DFT results

NiCo4Ir2 [Imm2, orthorhombic] by PBEsol (remark: doubtful: it relaxed to a cell whose proportions differ from the given one's by over 8%) => volume per atom 11.5 Å^3/atom
GeBi4Se7 [P-3m1] by GW (G0W0 from r²SCAN) => calculated largest energy gap near the Fermi level 0.753 eV, calculated ε(lowest unoccupied) − ε(highest occupied) 0.753 eV
BiSbGeO5 [Cm, monoclinic] by PBEsol => formation energy per atom -1.51 eV per atom
Cu2Ti3Zr3Hf4 [R-3m, rhombohedral] by SOGGA => volume per atom 18.8 Å^3/atom